compound; symmetry; system; lab value; theory; remark; result
F32 Ge7 W1; R3m; -; -; optB86b-vdW; the magnetic order is undecided; net moment 0.05 μB per atom
Ho2 O4 Pd1; Cmce; point defect Va_O^{0}; -; r2SCAN meta-GGA; 4f moments left out; change of the net moment by a vacancy 0.00 μB
NiGa35N36; P3m1; -; -; HSE06 hybrid DFT; -; theoretical band gap 2.42 eV
Nd1 O9 Ta3; P2_1/m; -; -; HSE06 hybrid DFT; 4f levels left out; theoretical band gap 4.81 eV
wurtz-stannite Cu2MgSiSe4(1 1 0) slab; -; -; -; r2SCAN meta-GGA; -; surface energy 0.29 J/m²
Ga1 Gd1 Zn1; P6_3/mmc; -; -; r2SCAN meta-GGA; -; energy of formation -0.61 eV per atom
Bi1 N1 Pr2; P4/nmm; -; -; r2SCAN meta-GGA; -; energy of formation -1.36 eV per atom
Au1 Cu2 Sb8 Y4; I-42m; -; -; r²SCAN+rVV10; -; bulk modulus 76 GPa
Sr6HfO8; Fm-3m; -; -; HSE06 hybrid DFT; -; theoretical band gap 5.12 eV
NaCl-type yttrium monotelluride; -; -; -; r2SCAN meta-GGA; -; net moment 0.00 μB per atom
Pt2 Si2 Sn1; P6_3/mmc; -; -; r2SCAN meta-GGA; -; "shear modulus 50 GPa; Young's modulus 136 GPa"
In4 Pd2 Sc1; P4/mmm; -; -; r2SCAN meta-GGA; -; "shear modulus 40 GPa; Young's modulus 106 GPa"
AgHg2AlTe4; Pmn21; -; -; HSE06+D3; -; theoretical band gap 1.14 eV
Cu1 Mg16 P16 Sr7; Cm; -; -; r²SCANh; -; net moment 0.00 μB per atom
Sb4 Se3 Te3; Cm; -; Sb2Se1.5Te1.5 (alloy): optical gap 0.09 eV (optical properties); HSE06 hybrid DFT; -; theoretical band gap 0.31 eV
InGaTe3; Cc; (010) surface; -; HSE06, as a correction to r²SCAN+rVV10; -; "ionisation energy by HSE06 at the most stable face 5.00 eV; electron affinity by HSE06 3.70 eV"
In2 Sc1 Se4; R-3m; -; -; r2SCAN meta-GGA; -; net moment 0.00 μB per atom
RaRuO3; Pm-3m; -; -; r2SCAN meta-GGA; -; net moment 0.46 μB per atom
L12 NbZn3(1 1 0) slab; -; -; -; r²SCAN+rVV10; -; surface energy 2.42 J/m²
Cd2SeS; P-4m2; -; -; r2SCAN meta-GGA; -; electronic permittivity by r2SCAN 6.01
La4Ir2I; R-3m; -; -; r²SCAN+rVV10; -; "density 7.72 g/cm³; energy above competing phases 26 meV/atom; cohesive energy 5.75 eV/atom; states at Fermi level 0.59 per eV per atom"
Co3 In1 Sn2(10-10) slab; P6/mmm; -; -; r2SCAN meta-GGA; on (10−10), next to Co; "barrier to splitting gaseous H2O in r2SCAN 0.34 eV; barrier to splitting adsorbed H2O in r2SCAN 0.91 eV; transition-state energy for splitting H2O in r2SCAN 0.34 eV"
TiOsCu; P63/mmc; -; -; r2SCAN meta-GGA; -; energy of formation -0.30 eV per atom
Fe2 K4 O5; P2_1/c; -; -; r²SCAN+U; -; energy of formation -1.72 eV per atom
Ti3Ag2; I4/mmm; -; -; r2SCAN meta-GGA; -; "density 6.96 g/cm³; energy above competing phases 46 meV/atom; cohesive energy 3.96 eV/atom; states at Fermi level 0.72 per eV per atom"
cubic SrTiO3; Pm-3m; (100) surface; -; r²SCAN+rVV10; -; surface energy 1.60 J/m²
La5Bi3; P63/mcm; -; -; r²SCAN, for its lowest face; -; "surface energy 0.72 J/m²; work function 2.87 eV"
Pd4 Sr2 Zn5; Fmmm; -; -; r2SCAN meta-GGA; -; theoretical band gap 0.00 eV
TiTa8; I4/mmm; (210) surface; -; DFT (PBEsol); -; surface energy 2.63 J/m²
B1 Pd4(1 1 0) slab; C2/c; -; -; r2SCAN meta-GGA; -; surface energy 1.61 J/m²
Heusler Ni2NbAl; -; -; -; r2SCAN meta-GGA; -; volume 13.2 Å³ per atom
Pt5 Sc1 Si1; P4/mmm; point defect Va_Si^{0}, Si-rich limit; -; r2SCAN meta-GGA; -; defect formation energy 4.50 eV